DFT results

Task: estimate the r²SCAN result for H at the Σ3 (111)[1-10] symmetric tilt grain boundary in fcc Cu (substituting for Cu 3.0 Å from the boundary plane, one solute atom per 0.66 nm²) (remark: this method missed its lab check; the solute relaxes over 1 Å off that site).
Answer: E_seg vs. interstitial solute in bulk Cu (E_seg < 0: segregation favored) 0.89 eV